Calculated properties

PET-MAD-S 1.6 (machine-learned potential) predicts that lithium tantalum oxide (LiTaO₃) in Cmcm, orthorhombic has a relative energy E_rel (reference: R3c structure) of 197.6 meV atom⁻¹. PBE gives sodium manganese indium telluride (NaMn₂InTe₄) in I4̄2m, tetragonal a harmonic average of the effective mass of holes over crystal directions of 1.388 m0 and a largest on-site spin moment of 4.127 μB. PBEsol gives GeSi₂ in I4̄m2, tetragonal an elastic stiffness constant C33 of 144.2 GPa, an elastic stiffness constant C44 of 71.36 GPa, a Poisson's ratio (Voigt–Reuss–Hill average) of 0.220, an empirical Vickers hardness estimate of 8.902 GPa, an aggregate compressional wave velocity V_P of 6.927 km s⁻¹ and an isotropic aggregate V_S of 4.151 km s⁻¹. PBEsol predicts that indium gallium oxide (InGaO₃) in R3c, rhombohedral has a cell length a of 5.267 Å, a c-axis length of 13.81 Å, a density of 6.984 g/cm3, a mean nearest-neighbour (NN) spacing of 1.979 Å, a minimum first-shell coordination distance d_min of O of 1.945 Å and a d_max from O to its first coordination shell of 2.252 Å. LDA+U gives Ba2TiPbO6 in Amm2 (+1.5% biaxial strain in the (001) plane) an energy relative to the unstrained structure of 5.315 meV atom⁻¹ and an average of the two in-plane principal stresses (tension taken as positive) of 3.990 GPa. optB88-vdW gives cubic perovskite LaTiO₃ a DOS within ~0.2 eV of E_F of 0.433 states/eV per atom. MACE-MPA-0+D3(BJ) (machine-learned potential) predicts that LaAlO3 in Imma (+1.2% biaxial strain in the (001) plane) has an energy relative to the unstrained structure of 4.021 meV atom⁻¹ and an average of the two in-plane principal stresses (tension taken as positive) of 4.798 GPa. PBEsol predicts that SiGe₅N₈ in I4̄, tetragonal ((001) plane strained biaxially by +0.75%) has a calculated band-gap energy of 2.04 eV. AM05 gives titanium tin sulfide (TiSnS₄) in P3m1, trigonal (remark: doubtful) a harmonic average of the effective mass of holes over crystal directions of 0.224 m0. PBEsol predicts that lanthanum boride (LaB₆) in Pm3̄m, cubic (with the lattice vectors of YB₆) has a mean nearest-neighbour (NN) spacing of 1.819 Å and a mean bond length between the La site and its 24 nearest neighbours of 2.994 Å. GLLB-SC predicts that SiO₂ in C2/c, monoclinic (uniaxial strain ∥ [010]: -3%) (remark: doubtful) has a harmonic average of the effective mass of holes over crystal directions of 3.720 m0. PBE gives zinc lead tin phosphide (Zn₃PbSn₂P₆) in P4̄m2, tetragonal ((100) plane strained biaxially by -1.2%) an energy relative to the unstrained structure of 2.997 meV atom⁻¹ and an average of the two in-plane principal stresses (tension taken as positive) of -1.639 GPa.